First-principles data

[r2SCAN] Ti2NbVN4 [Pmmm, no. 47], H(N) (next to 2 Nb and 4 Ti), doped with 25% hydrogen: lattice constant a = 2.973 Å, lattice constant b = 4.208 Å, lattice constant c = 6.047 Å, mean distance from the doped site to its 6 nearest neighbours = 2.141 Å, change in volume per atom = -1.966 %